According to r²SCAN, Sc on Al's site in rhombohedral LaAlO3 (space group R-3c) (charge 0) (remark: such values missed their lab check) has a ΔE$_B$(O 1s) relative to the perfect crystal (initial state, mean of 6 atoms 2.0 Å from the defect centre) of -0.02 eV and an initial-state shift in O 1s core-electron binding energy (ΔCEBE) from its perfect-crystal value, for a single atom 4.4 Å from the defect center of -0.06 eV.
At the r2SCAN+rVV10 level, an MFM capacitor at V = 0 (film: Pca21 Hf$_{0.5}$Zr$_{0.5}$O$_2$ (001), both electrodes: TaN (111) with Ta termination) (8 cation planes thick, ordered alloy, rock-salt TaN strained to fit the film, abrupt single-domain model, polarization counted from cubic fluorite, with 1/2 O added and 1/2 H added for each outermost cation at its top interface, polarized toward the top interface, planes counted from the interface that the polarization points away from) (remark: not checked against measurements; an electrode reconstructed) shows a layer-projected DOS at the Fermi energy, cation layer 7 of 0.0044 per eV per cation and a layer-projected DOS at the Fermi energy, cation layer 8 of 0.072 per eV per cation.
According to harmonic transition-state theory on optB88-vdW//rev-vdW-DF2, the reaction SiH2I2* → SiHI2* + H* on Si-terminated IrSi(011) (axes b < a < c) precovered with 2.5 CH2CHCH2 per nm² (A = 1.57 nm²) (remark: the same calculation in rev-vdW-DF2 missed its lab check on clean surfaces' barriers) has a decadic logarithm of the reactive sticking coefficient at 300 °C in the absence of blocking by the layer of -2.2.
At the r²SCAN level, an In atom (bonded to 4 O; 3.42 Å from the defect) at an O vacancy holding one H (charge +1; as H on metal; the missing O was bonded to 4 In; nearest metals In at 2.1 Å, In at 2.1 Å, In at 2.4 Å, In at 2.5 Å and Ga at 3.4 Å) in a-InGaO (In:Ga = 2:1) (remark: not checked against measurements; a learned potential made the glass; without the cell's charged background, about 0.2 eV higher per unit of positive charge; with the core hole its sign may differ) shows an initial-state contribution to the In 1s binding energy shift from the average over In atoms in the defect-free film of 0.17 eV and an initial-state In 1s core-level binding energy shift relative to the same atom in the defect-free structure of 0.01 eV.
At the ωB97M-V/C-PCM//B3LYP-D4 level, aq. H$_2$O$_2$ oxidation of In(OH)$_2$(H$_2$O)-PH$_2$ (In-P bond, InP cluster model) (non-concerted oxidation, 1 mol dm⁻³ etchant, no further explicit water molecules) (remark: this method missed its lab check; includes the metal's uptake of water; the metal may hold too few waters) shows a reactant-complex free energy at 25 °C, referenced to the free reactants of 0.8 kJ/mol, a ΔG‡(TS1) vs. separated reactants, 2 H transfers, 25 °C of 116.9 kJ/mol, a Gibbs energy of the first intermediate relative to the separated reactants, with the bond whole and no new group other than water on the metal, 25 °C of 49.2 kJ/mol, a relative Gibbs energy of TS2 (In-O formation and H transfer, 25 °C, separated reactants = 0) of 79.4 kJ/mol, a free energy of intermediate 2, with the bond unbroken and a new non-aqua ligand on the metal centre, relative to the isolated reactants at 25 °C of 37.1 kJ/mol and a free energy of the product complex with respect to the isolated reactants at 25 °C of -320.0 kJ/mol.
According to r²SCAN, an O atom (bonded to 4 Zn at 1.95 to 2.02 Å) in amorphous mixed oxide of indium, gallium and zinc in the atomic proportions 1:3:6 (melt-quench model no. 5, without defects) (remark: such values missed their lab check; a learned potential made the glass) has a nuclear quadrupole coupling constant C_Q of ¹⁷O of -0.95 MHz and an electric field gradient asymmetry parameter of 0.31.
According to HSE, one F atom replacing one O atom in amorphous Ga-Zn oxide (Ga:Zn atomic ratio 1:1) (on a host O site, original nearest neighbours Ga (1.84 Å), Ga (1.89 Å) and Zn (1.91 Å)) (remark: a learned potential made the glass; not checked against measurements; one site in one model; includes a lasting rearrangement of the glass) has a Fermi level, counted upwards from the conduction band minimum, at which the ion takes two electrons and parts into a neutral O vacancy and a distant ion (charge +1) of 0.03 eV.
At the PBEsol on HSE06 geometries level, Mn on Ga's site next to Si on Ga's site in wurtzite GaN (space group P63mc) (charge +1, spin 2, about Cs symmetry, nucleus: Si with 4 N at 1.75 to 1.79 Å, part of the defect, 3.2 Å from the atom with the most spin) shows a N↑ − N↓ in the atom's Voronoi cell of 0.012 electrons.
According to harmonic transition-state theory on rev-vdW-DF2, the bond-breaking step N$_2$O* → NO* + nitrogen adatom on ruthenium (0001) with a preadsorbed CH$_3$ density of 5.9 nm⁻² (A = 1.02 nm²) (remark: this method missed its lab check on clean surfaces' barriers) has a log10 of the forward rate constant in s⁻¹ at 200 °C of 10.1, a log10 of the forward rate constant in s⁻¹ at 300 °C of 10.5, a log10 of the forward rate constant in s⁻¹ at 400 °C of 10.8, a log10 k$_b$ (s⁻¹ per site, unit coverages) at 300 °C of -6.9 and a decadic logarithm of the reactive sticking coefficient at 300 °C in the absence of blocking by the layer of 0.0.
According to r2SCAN+rVV10, the reaction Zr* + 4 F* + Si(CH3)3(OCH3)(g) → Zr vacancy + ZrF3(OCH3)(g) + SiF(CH3)3(g) at a top Zr atom (originally bonded to 6 F) on amorphous-state ZrF$_4$ (cell area 1.39 nm²) (remark: this method missed its lab check on which materials etch; one site of one small amorphous model) has an overall energy of reaction per atom etched of 2.80 eV.
According to ωB97M-V/SMD//B3LYP-D4, the second transition state for Si–Ge bond breaking in aqueous SiGe etching by H2O with the aid of NH$_3$ (cluster model Si(GeH$_3$)$_3$-GeH$_3$) (3 further explicit waters, etchant at 1 mol/L, associative path; at this point: Si-Ge breaks) has a bond order (Wiberg) of the Si–Ge linkage to the departing fragment of 0.50, an IAO-derived charge of the silicon center of 0.54 e and an IAO partial charge of the leaving germanium atom of -0.15 e.
According to HSE, a Pd$_{C}$ center in cubic diamond (carbon) (charge +1, spin 1/2, about C3v symmetry, nucleus: C with 3 C at 1.49 Å and 1 Pd at 1.86 Å, with the most spin) has a smallest-magnitude principal component of the carbon-13 HFC tensor of 12.6 MHz, an intermediate-magnitude principal value of the ¹³C hyperfine tensor of 12.6 MHz, a ¹³C hyperfine tensor eigenvalue with the largest absolute value of 178 MHz and a core spin-polarisation contribution to the ¹³C Fermi contact term of -67.4 MHz.
At the G0W0@ωB97X-D3(BJ)//ωB97X-D3(BJ) level, gaseous SnH(NMe2)2 (name: bis(dimethylamido)hydridotin) (remark: not checked against measurements) shows an ionization energy of occupied level 1, counted from the highest, degenerate levels grouped of 7.2 eV, an ionization energy of occupied level 2, counted from the highest, degenerate levels grouped of 7.8 eV, an ionization energy of occupied level 3, counted from the highest, degenerate levels grouped of 8.4 eV, an ionization energy of occupied level 4, counted from the highest, degenerate levels grouped of 8.6 eV, an ionization energy of occupied level 5, counted from the highest, degenerate levels grouped of 9.4 eV and an ionization energy of occupied level 6, counted from the highest, degenerate levels grouped of 11.0 eV.
At the r2SCAN ΔSCF on r2SCAN+rVV10 geometries level, an F atom (bonded to Mo; F-Mo 1.81 Å; one of 2 alike) of intact adsorbed MoF6 on bare (010) face of beta-Ga$_2$O$_3$ (surface coverage 0.73 nm⁻²) (remark: its lab check passed, but had no case like this; the surface is metastable, as it has a lower form; partly dissociated, with a bond stretched by over 18%; at best metastable, as a reacted form is lower; a bond of the surface opens; less sure, as electrons probably drifted into a level that the hole pulls down) shows a F 1s core-level binding energy (CLBE, from the surface's pre-adsorption vacuum level, aligned to one measured peak) of 690.94 eV.
According to GGA-PBEsol, a perovskite-type CaTiO$_3$/CaZrO$_3$ superlattice with (111) interfaces (alternating 3 and 1 cation planes, zero stress) (remark: not checked against measurements) has a total energy minus the combined energy of 0.75 CaTiO$_3$ and 0.25 CaZrO$_3$, each in the perovskite structure of 50.8 meV per formula unit.
According to r2SCAN+rVV10, the band of the N-C stretch of CH2 bonded to C and N (mixed with the N-C stretch of CH3 bonded to N; the higher in wavenumber of 2 such; 2 modes per cell) at the reacting site after the step O-H* + Hf(NEtMe)4 → O-Hf(NEtMe)3* + HNEtMe on (2×1)-reconstructed Si(100) surface with each dimer capped by one OH and one H and all OH on the same side of the row (simulation cell of 1.2 nm²) (remark: the product may have lower forms) has a harmonic freq. (intensity-weighted avg.) of 1168 cm^-1.